Computed values

* amorphous multicomponent oxide with In, Ga and Zn cations in a mole ratio of 3:1:2, Ga atom (bonded to 5 O; 3.90 Å from the defect) at an O vacancy holding one H (charge -1; as H on metal; the missing O was bonded to 3 In and 1 Zn; nearest metals In at 1.7 Å, In at 2.1 Å, In at 2.5 Å, In at 2.7 Å and Zn at 3.7 Å): r2SCAN (remark: not checked against measurements; a learned potential made the glass; it may ionize in a larger cell; metals trap two of the electrons, and in HSE06 such forms are almost never as stable as charge +1; without the cell's charged background, about 0.2 eV higher per unit of positive charge; with the core hole its sign may differ) initial-state Ga 1s core-level binding energy shift relative to the Ga average in the defect-free film 0.07 eV, initial-state Ga 1s core-level binding energy shift relative to the same atom in the defect-free structure 0.01 eV
* reaction Ir(MeCp)(cod)* → Ir(cyclo[CCH2CH2CHCHCH2CH2CH])(MeCp)* + H* on Ir(111), cod: 1,5-cyclooctadiene: harmonic transition-state theory on rev-vdW-DF2 (remark: this method missed its lab check on barriers; no saddle was found on the path) log10(k_1/s⁻¹), forward step, T = 200 °C 10.0, log10(k_1/s⁻¹), forward step, T = 300 °C 10.4, log10(k_1/s⁻¹), forward step, T = 400 °C 10.7, 300 °C reverse rate constant per site at unit coverages, log10(k/s⁻¹) -11.8, log10 of the reactive sticking coefficient at 300 °C 0.0
* zinc-blende InSb (space group F-43m), W on In's site: r²SCAN+rVV10 Bader charge on W for defect charge state q = +1 0.59 e
* methylated amorphous SiO2 as a model for SiOCH, with 2.8 Si–CH3 nm⁻² and 1.4 OH nm⁻², reaction [C2H3O2]* + RuCpEt(CO)2 → [C2H3O2]Ru(C5H5)Et(CO)* + CO (RuCpEt(CO)2 = dicarbonyl(cyclopentadienyl)(ethyl)ruthenium) at a full inhibitor layer of acetic acid (bound by AcOH + OH* → C2H3O2* + H2O; 0.7 per nm²), at a gas pressure of 10 Pa, in a 1.45 nm² simulation cell: transition-state theory on ωB97M-V//r²SCAN+rVV10 (remark: not checked against measurements; an unconfirmed saddle; one patch of a glass that a learned potential made; the slab may have a lower form; with estimated vibrations) log10 of the forward rate constant from the adsorbed state (s⁻¹) at 250 °C -9.6
* diamond cubic Si (space group Fd-3m), interstitial Ta, in its lowest form at each charge: HSE06 ΔE_f (q = 0) at a hydrostatic volume change ΔV/V_0 = -1.5% 61 meV, ΔE_f (q = 0) at a hydrostatic volume change ΔV/V_0 = +1.5% -56 meV, E_f(ε) − E_f(0) for charge state q = 0, biaxial strain ε = -2% in the (001) plane, most favorable orientation 81 meV, E_f(ε) − E_f(0) for charge state q = 0, biaxial strain ε = +2% in the (001) plane, most favorable orientation -109 meV, E_form(ε = -1%) − E_form(ε = 0), uniaxial σ ∥ [110], q = 0, lowest-energy orientation 14 meV, E_form(ε = +1%) − E_form(ε = 0), uniaxial σ ∥ [110], q = 0, lowest-energy orientation -34 meV
* reaction 3 MoBr4(g) + SiCl4(g) + 8 H2(g) → Mo3Si(s) + 12 HBr(g) + 4 HCl(g): rev-vdW-DF2 (remark: this method missed its lab check, putting depositions too far uphill) reaction energy without zero-point or thermal corrections 4.18 eV, reaction Gibbs energy at 200 °C with all gaseous species at partial pressures of 1 bar 1.46 eV, reaction Gibbs energy at 300 °C with all gaseous species at partial pressures of 1 bar 0.91 eV, reaction Gibbs energy at 400 °C with all gaseous species at partial pressures of 1 bar 0.39 eV
* amorphous InGaZnO4 (cooled at 3 K/ps), O vacancy (charge +1; the missing O was bonded to 2 In and 1 Ga; nearest metals In at 2.0 Å, Ga at 2.0 Å, In at 2.1 Å, Ga at 3.3 Å and Zn at 3.5 Å): LAK on r²SCAN geometries (remark: not checked against measurements; a learned potential made the glass; it may ionize in a larger cell; this form is never the stable one in HSE06) In, Ga and H hyperfine-induced ESR width (SD of the full spectrum about its centre) 365.3 mT, standard deviation of the complete electron paramagnetic resonance line shape from hyperfine coupling to all indium, gallium and hydrogen nuclei but the single largest contributor 82.4 mT, participation ratio (PR) of the spin density as a fraction of a roughly 170-atom cell 0.052
* bare TiN(100), F atom (bonded to C, and to Ti of the surface; one of 2 alike) of intact adsorbed hexafluorobutadiene, coverage 0.86 per nm²: r²SCAN on r²SCAN+rVV10 geometries (remark: partly dissociated, with a bond stretched by over 18%; at best metastable, as a reacted form is lower) ground-state QTAIM charge of F -0.65 e, QTAIM charge of F in the presence of the core hole, including the hole's charge -0.01 e, core-hole-induced increase in the adsorbate's Bader electron count (overestimates CT) 0.63